Calculated properties

formula	space group	case	functional	remark	result	experiment
AlGaS₃	Cm	-	DFT (PBEsol)	doubtful	hole mass (harmonic mean over directions) 0.874 m_e	-
InSc₇N₈	P2/m	uniaxially strained by -3.6% along [001]	DFT (PBE)	doubtful: the gap is so narrow that the bands may be inverted	hole mass (harmonic mean over directions) 0.387 m_e	-
VIn₂PO₈	Amm2	under biaxial strain of +2.4% in the (001) plane	rev-vdW-DF2	-	hole mass (harmonic mean over directions) 1.642 m_e; energy relative to the unstrained cell 8.819 meV/atom; mean in-plane stress, positive in tension 4.360 GPa	-
zinc-blende CdS	F-43m	-	r2SCAN meta-GGA	-	hole mass (harmonic mean over directions) 0.350 m_e; shear modulus (Hill average) 16.99 GPa; Young's modulus (Hill average) 46.65 GPa; elastic constant C11 73.37 GPa; elastic constant C12 55.19 GPa	CdS (P63mc): hole mass = 0.8 m_e (300 K), Young's modulus = 45 GPa; CdS (hexagonal, P63mc): shear modulus = 15 GPa (293 K, polycrystal average from single-crystal data)
CaBrCl	P2/m	under biaxial strain of +1.2% in the (001) plane	rSCAN	-	hole mass (harmonic mean over directions) 1.988 m_e	-
SnSiO₄	Cmmm	under biaxial strain of -2% in the (001) plane	SCAN	-	hole mass (harmonic mean over directions) 1.365 m_e	-
ClF₃	Cmc2₁	-	DFT-LDA	doubtful: this method may have relaxed the cell to another structure than the given one	hole mass (harmonic mean over directions) 1.996 m_e	-
AlBi₂ScO₆	R3	under biaxial strain of +2% in the (0001) plane	SCAN	doubtful	hole mass (harmonic mean over directions) 2.619 m_e	-